Calculated properties

BaIrGa<sub>2</sub> in P6<sub>3</sub>/mmc | DFT-HSE06 (remark: doubtful: it includes the strain energy of another functional's geometry) | heat of formation: -0.6 eV/atom